Computed values

[r2SCAN+rVV10 shifted to the HSE06 gap] monoclinic Tl2Na2Se3 (C2/m, no. 12): refractive index at 589 nm (at 52° from c) = 0.84, refractive index at 589 nm (at 36° from a) = 2.67, refractive index at 589 nm (along b) = 2.78
[r2SCAN meta-GGA] La2Cu2O2TeS (P4mm): mean electron mass = 0.64 electron masses
[r2SCAN meta-GGA] tetragonal PdRhBaSi2 (I-4m2, no. 119): permittivity at 633 nm (ε1) = -5.6, permittivity at 633 nm (ε2) = 10
[HSE06 hybrid DFT] monoclinic ULiRbSe3 (P21/m, no. 11): calculated least direct gap = 2.32 eV
[r2SCAN meta-GGA] cubic AlTiCu2 (Fm-3m, no. 225): interband ε2 (0.5 eV) = 4.3, interband ε2 (0.75 eV) = 13, interband ε2 (1 eV) = 19, interband ε2 (1.25 eV) = 22, interband ε2 (1.5 eV) = 21, interband ε2 (2 eV) = 12
[r2SCAN+rVV10] monoclinic TiCu3CsSe4 (P21/m, no. 11): mean Bader charge (Cs) = 0.82 e, mean Bader charge (Cu) = 0.34 e, mean Bader charge (Ti) = 1.60 e, mean Bader charge (Se) = -0.86 e
[r2SCAN meta-GGA] tetragonal Fe4MoTi5 (P4/mmm, no. 123): colour CIELAB (L*) = 81, colour CIELAB (a*) = 1, colour CIELAB (b*) = 0.00, colour CIELAB (C*) = 1
[r2SCAN+rVV10] cubic BiSn3 (Fm-3m, no. 225): absorption of a small sphere in water (400 to 700 nm) = 4.9 μm²/μm³, absorption of a small sphere in water (700 to 1350 nm) = 1.1 μm²/μm³
[r2SCAN meta-GGA] orthorhombic AlPtPdNi (Pmmm, no. 47): states at Fermi level with spin-orbit coupling = 0.58 per eV per atom
[r2SCAN meta-GGA] rhombohedral TiAg6F12 (R-3, no. 148): mean Bader basin volume (Ag) = 18.3 Å³, mean Bader basin volume (Ti) = 6.5 Å³, mean Bader basin volume (F) = 13.7 Å³
[r2SCAN meta-GGA] hexagonal Bi3Ti2Zr3 (P63/mcm, no. 193): quadrupole coupling size (Ti) = 19.0 MHz, highest NQR line (Ti) = 4.07 MHz, field gradient Vzz (Bi) = 26.0 ×10²¹ V/m², field gradient's asymmetry (Bi) = 0.48, quadrupole coupling size (Bi) = 265 MHz, highest NQR line (Bi) = 43.4 MHz
[HSE06 hybrid DFT] monoclinic PuY2Li3S6 (C2/m, no. 12): calculated band gap = 2.21 eV